Computed values

Pt7Li in Fm-3m was studied in PBE, where its mean density of states in a window of roughly ±0.2 eV centred on E_F equals 1.239 states/eV per atom.
Zr2Cu in C2/m (-3.6% (010) biaxial strain) was studied in r2SCAN+rVV10, where its calculated bandgap equals 0.00 eV. When unstrained Zr2Cu (I4/mmm) is measured, the band gap is 0 eV (a metal, no gap).